Computed values

DFT (r2SCAN) run on MnFe3N4 (R3m, rhombohedral) finished: volumetric mass density = 5.32 g/cm3, atomization energy per atom = 4.77 eV atom⁻¹, DOS at EF = 0.266 per eV per atom
r2SCAN+rVV10 run on Mn2Sc2SiO12 (P-1, triclinic) finished: volumetric mass density = 2.57 g/cm3, energy above the lowest-energy combination of other phases = 280 meV atom⁻¹, atomization energy per atom = 5.38 eV atom⁻¹
DFT (r2SCAN) run on Si2BP (I-42d) finished: volumetric mass density = 2.68 g/cm3, energy above the lowest-energy combination of other phases = 36 meV atom⁻¹, atomization energy per atom = 4.93 eV atom⁻¹
DFT (r2SCAN) run on AlTaN2 (P63/mmc, hexagonal) finished: volumetric mass density = 10.42 g/cm3, energy above the lowest-energy combination of other phases = 112 meV atom⁻¹, atomization energy per atom = 6.65 eV atom⁻¹
DFT (r2SCAN) run on Mg8Rh4BeB23 (Pm, monoclinic) finished: volumetric mass density = 4.23 g/cm3, energy above the lowest-energy combination of other phases = 36 meV atom⁻¹, atomization energy per atom = 5.31 eV atom⁻¹, DOS at EF = 0.10 per eV per atom
r2SCAN+U run on SrLaCuTiO6 (Pmma, orthorhombic) finished: volumetric mass density = 6.11 g/cm3, energy above the lowest-energy combination of other phases = 16 meV atom⁻¹, DOS at EF = 0.01 per eV per atom
DFT (PBEsol) run on Ti12Ga5C6Te (P-6m2) finished: volumetric mass density = 5.72 g/cm3, energy above the lowest-energy combination of other phases = 35 meV atom⁻¹, DOS at EF = 0.32 per eV per atom
DFT (r2SCAN) run on Be4GeN4 (P42/nmc, tetragonal) finished: volumetric mass density = 3.85 g/cm3, energy above the lowest-energy combination of other phases = 63 meV atom⁻¹, atomization energy per atom = 5.20 eV atom⁻¹
DFT (r2SCAN) run on TiVMoN3 (P-62c, hexagonal) finished: volumetric mass density = 7.02 g/cm3, energy above the lowest-energy combination of other phases = 12 meV atom⁻¹, atomization energy per atom = 6.17 eV atom⁻¹, DOS at EF = 0.07 per eV per atom
r2SCAN+U run on Li2VO3 (C2/m, monoclinic) finished: volumetric mass density = 3.66 g/cm3, energy above the lowest-energy combination of other phases = 30 meV atom⁻¹
hybrid DFT (HSE06) run on TlTi11Ge11TaO48 (Amm2) finished: volumetric mass density = 5.68 g/cm3, energy above the lowest-energy combination of other phases = 47 meV atom⁻¹
r2SCAN+rVV10 run on BiAlTe3 (P21/m, monoclinic) finished: volumetric mass density = 5.91 g/cm3, energy above the lowest-energy combination of other phases = 46 meV atom⁻¹, atomization energy per atom = 3.11 eV atom⁻¹
DFT (r2SCAN) run on Hf2MoC3 (P-3m1, trigonal), spin polarization neglected finished: volumetric mass density = 11.60 g/cm3, atomization energy per atom = 7.58 eV atom⁻¹, DOS at EF = 0.212 per eV per atom
r2SCAN+rVV10 run on Li3TaSe4 (I-42m, tetragonal) finished: volumetric mass density = 4.35 g/cm3, atomization energy per atom = 4.13 eV atom⁻¹
r2SCAN+rVV10 run on BiGa2O3F3 (P31m, trigonal) finished: volumetric mass density = 6.55 g/cm3, energy above the lowest-energy combination of other phases = 39 meV atom⁻¹, atomization energy per atom = 4.54 eV atom⁻¹
r2SCAN+rVV10 run on CsKAgTeBr (Cmc21, orthorhombic) finished: volumetric mass density = 4.36 g/cm3, atomization energy per atom = 2.99 eV atom⁻¹
DFT (r2SCAN) run on Ti5MoGa3 (P63/mcm) finished: volumetric mass density = 6.38 g/cm3, energy above the lowest-energy combination of other phases = 52 meV atom⁻¹, atomization energy per atom = 4.61 eV atom⁻¹, DOS at EF = 0.63 per eV per atom
DFT (r2SCAN) run on KYPt2 (Pmmn, orthorhombic) finished: volumetric mass density = 8.51 g/cm3, energy above the lowest-energy combination of other phases = 165 meV atom⁻¹, atomization energy per atom = 4.82 eV atom⁻¹, DOS at EF = 0.04 per eV per atom
r2SCAN+rVV10 run on BiIn2O3F3 (P2/c, monoclinic) finished: volumetric mass density = 7.34 g/cm3, energy above the lowest-energy combination of other phases = 41 meV atom⁻¹, atomization energy per atom = 4.33 eV atom⁻¹
r2SCAN+rVV10 run on CsThAgPo3 (P21/m, monoclinic) finished: volumetric mass density = 7.48 g/cm3, energy above the lowest-energy combination of other phases = 31 meV atom⁻¹, atomization energy per atom = 3.85 eV atom⁻¹
DFT (r2SCAN) run on Hf2GeB2 (P-6m2, hexagonal) finished: volumetric mass density = 11.15 g/cm3, atomization energy per atom = 6.65 eV atom⁻¹, DOS at EF = 0.19 per eV per atom
r2SCAN+U run on Sr2CoMoO6 (C2/m, monoclinic) finished: volumetric mass density = 5.71 g/cm3, energy above the lowest-energy combination of other phases = -26 meV atom⁻¹
DFT (r2SCAN) run on CaNiO3 (Pnma, orthorhombic) finished: volumetric mass density = 4.84 g/cm3, energy above the lowest-energy combination of other phases = 100 meV atom⁻¹, atomization energy per atom = 4.86 eV atom⁻¹
r2SCAN+U+rVV10 run on Ni(BF4)F (I-4, tetragonal) finished: volumetric mass density = 3.62 g/cm3, energy above the lowest-energy combination of other phases = 8 meV atom⁻¹
DFT (r2SCAN) run on NaPd6O8 (Pm-3, cubic) finished: volumetric mass density = 7.40 g/cm3, energy above the lowest-energy combination of other phases = 36 meV atom⁻¹, atomization energy per atom = 3.91 eV atom⁻¹, DOS at EF = 0.52 per eV per atom
r2SCAN+rVV10 run on Mg2CdTe3 (Pnnm, orthorhombic) finished: volumetric mass density = 4.44 g/cm3, atomization energy per atom = 2.90 eV atom⁻¹
r2SCAN+rVV10 run on Ta11SeS4 (C2/m), no spin finished: volumetric mass density = 13.23 g/cm3, atomization energy per atom = 7.24 eV atom⁻¹, DOS at EF = 0.424 per eV per atom
r2SCAN+D4 run on Zr3C2Bi2 (R-3m, rhombohedral) finished: volumetric mass density = 8.48 g/cm3, energy above the lowest-energy combination of other phases = -33 meV atom⁻¹, DOS at EF = 0.22 per eV per atom
r2SCAN+rVV10 run on PtSbTe (P213) finished: volumetric mass density = 10.40 g/cm3, energy above the lowest-energy combination of other phases = 49 meV atom⁻¹, atomization energy per atom = 4.24 eV atom⁻¹, DOS at EF = 0.43 per eV per atom
DFT (r2SCAN) run on CsBaCaH3S (I4mm, tetragonal) finished: volumetric mass density = 3.27 g/cm3, energy above the lowest-energy combination of other phases = 46 meV atom⁻¹, atomization energy per atom = 3.12 eV atom⁻¹
DFT (r2SCAN) run on Ca5Ti2N6 (C2/m) finished: volumetric mass density = 3.09 g/cm3, energy above the lowest-energy combination of other phases = 44 meV atom⁻¹, atomization energy per atom = 5.13 eV atom⁻¹
DFT (r2SCAN) run on Ba4O3 (Cmcm, orthorhombic) finished: volumetric mass density = 6.02 g/cm3, energy above the lowest-energy combination of other phases = 279 meV atom⁻¹, atomization energy per atom = 4.48 eV atom⁻¹, DOS at EF = 0.36 per eV per atom